harmonic transition-state theory on rev-vdW-DF2 gives the step CoCl* + H* ⟶ HCl* + Co* on the mixed Co/Si-terminated CoSi(100) slab (remark: this method missed its lab check on barriers; the saddle is mainly another motion than the bond's breaking) a log10 of the forward rate constant in s⁻¹ (200 °C, per site at unit coverages) of -4.8, a log10 of the forward rate constant in s⁻¹ (300 °C, per site at unit coverages) of -1.4, a log10 of the forward rate constant in s⁻¹ (400 °C, per site at unit coverages) of 1.0 and a log10 of the backward rate constant in s⁻¹ (300 °C, per site at unit coverages) of 12.6.
B2GP-PLYP-D3(BJ)//ωB97X-D3(BJ) gives the gas-phase dissociation RhMeF → RhMe + F (remark: not checked against measurements; a ground state's spin is unsure) a bond dissociation energy at 0 K of 3.78 eV.
ωB97M-V//ωB97X-D3(BJ) gives the gas-phase dissociation nBuSH⁺ → nBu + SH⁺ (parent molecule: 1-butanethiol) (remark: not checked against measurements) a dissociation energy at 0 K of 4.59 eV.
r2SCAN + Boltzmann transport predicts that hcp Ru(0001) with a thin melt-quenched TaN overlayer (surface cell of 101 Å², layer of 43 atoms/nm², ensemble average over 2 samples) (remark: this method missed its lab check; a learned potential made the layer) has a diffuseness 1 - p of electron scattering (share of drift momentum lost, 0 if specular) of 0.756 and an added resistivity times thickness per surface of a thick film of 5.40 μΩ cm nm.
r2SCAN+rVV10 predicts that the reaction O-H* + Si(nPr)(OMe)3 → O-Si(nPr)(OMe)2* + MeOH (first ligand exchange) on silanol-terminated SiO2(101) in the α-cristobalite structure, α_OH = 4.9 OH/nm² (single silanols only) (1.63 nm² simulation cell) has a length of the new Si-O bond in the product of 1.63 Å and a length of the new H-O bond in the product of 0.96 Å.
PBE0-D3(BJ) on r2SCAN+rVV10 geometries predicts that the reaction Si-N + HF → Si-F + H-N of one molecule with one Si-N bond in Si2N2O with an amorphous structure (at one Si–N bond (1.73 Å) chosen for its low-lying transition state, where the attacked Si has 3 O and 1 N neighbors and the leaving N has 3 Si, at 116° and 123° to the bond) (remark: a learned potential made the glass; the attacked bond doesn't fully break) has a computed gap of the cell at Γ (in the product) of 5.33 eV.
PBE0-D3(BJ)/SMD//B3LYP-D4 gives the aqueous cleavage of the Ge-O bond of GeH2(SiH3)-OH (a cluster model of SiGe) by acid hydrolysis with H3O⁺ (3 further explicit waters, etchant at 1 mol/L, associative path) (remark: this method missed its lab check) a Gibbs energy barrier at 25 °C (largest rise from the reactants or any minimum reached first) of 31.4 kJ/mol and a log10 of the Eyring rate per bond in s⁻¹ (25 °C, 1 mol/L of etchant) of 7.3.
r2SCAN+rVV10 predicts that MoO2Br2 adsorbed on a full inhibitor layer of bis(dimethylamino)dimethylsilane (bound by SiMe2(NMe2)2 → SiC6H17N2* + ½ H2; 2.0 per nm²), less one molecule per cell, on bare Mo(110) (1.54 nm² cell) has a shortest distance from the molecule's O to the surface's Mo of 2.07 Å, a shortest distance from the molecule's Mo to the surface's Mo of 2.34 Å, a height of the precursor's Mo above the undisturbed layer's top heavy atom of -2.8 Å and a net Bader charge of the adsorbed molecule of -2.44 e.
transition-state theory on rev-vdW-DF2//r2SCAN+rVV10 gives the reaction [C2H3O2]* + Ru(EtCp)2 → EtCp* + [C2H3O2]Ru(EtCp)* (Ru(EtCp)2 = bis(ethylcyclopentadienyl)ruthenium) at a full inhibitor layer of acetic acid (bound by AcOH → C2H3O2* + ½ H2; 7.6 per nm²), less one molecule per cell, on clean (0001) surface of ruthenium (1.57 nm² supercell, gas pressure 10 Pa) (remark: not checked against measurements; from a constrained structure, not a true saddle; the final products' energy is unknown; with estimated vibrations) a log10 of the net rate per site in s⁻¹, ignoring competing reactions (150 °C) of -51.0, a log10 of the net rate per site in s⁻¹, ignoring competing reactions (250 °C) of -41.6 and a log10 of the net rate per site in s⁻¹, ignoring competing reactions (350 °C) of -35.1.
PBE0-D3(BJ) predicts that the gas-phase reaction SnHI3 → SnI3 + H has a Sn-H distance to the leaving ligand in the reactant of 1.703 Å, a total Wiberg-Mayer bond order to the leaving ligand of 0.86, a relaxed force constant of the bond that breaks of 223 N/m, a Bader charge on the leaving ligand in the reactant of -0.28 e and an electronic dissociation energy to unrelaxed fragments of 267 kJ/mol.
binary-encounter-Bethe (BEB) theory on Hartree-Fock orbitals with an ωB97M-V threshold predicts that gaseous Hf(NMe2)2(OH)2 (name: bis(dimethylamido)dihydroxohafnium) (remark: not checked against measurements; Hartree-Fock's electronic state may differ from DFT's) has an electron-impact ionization rate coefficient (Maxwellian electrons, kT = 2 eV) of 7.5e-16 m³/s, an electron-impact ionization rate coefficient (Maxwellian electrons, kT = 3 eV) of 4.9e-15 m³/s, an electron-impact ionization rate coefficient (Maxwellian electrons, kT = 5 eV) of 2.9e-14 m³/s and an electron-impact ionization rate coefficient (Maxwellian electrons, kT = 10 eV) of 1.5e-13 m³/s.
r2SCAN predicts that ScCu2Si2 (#139) (after r2SCAN structural relaxation) has a mean Fermi velocity of 7.73 ×10⁵ m/s.
HSE06-D3(BJ)//r2SCAN+rVV10 gives the reaction Cu* + CH3COOH(g) → Cu vacancy holding 1 H + Cu(CH3COO)(g) at a top Cu atom (originally bonded to 1 O) on bare Cu2O(111) (1.24 nm² cell) (remark: r2SCAN+rVV10 missed its lab check on which materials etch; its electronic state is in doubt) an overall reaction energy per atom removed of 3.08 eV.
r2SCAN+rVV10 gives Zn-Ti co-doped wurtzite AlN with 8.33% Zn and 8.33% Ti on the cation sites ((0001) film, ε_xx = ε_yy = -1%, single SQS cell (Al40Zn4Ti4N48)) a mean Bader charge of Al of 2.50 e, a mean Bader charge of Zn of 1.10 e, a mean Bader charge of Ti of 2.04 e and a mean Bader charge of N of -2.35 e.
LAK predicts that shandite-type Ni3Sn2S2 (after r2SCAN structural relaxation) has a mean Fermi velocity of 4.96 ×10⁵ m/s.
PBE0-D3(BJ) predicts that the gas-phase reaction YI2 → YI + I has a Y-I distance to the leaving ligand in the reactant of 2.793 Å, a total Wiberg-Mayer bond order to the leaving ligand of 1.06, a relaxed force constant of the bond that breaks of 133 N/m, a Bader charge on the leaving ligand in the reactant of -0.69 e and an electronic dissociation energy to unrelaxed fragments of 389 kJ/mol.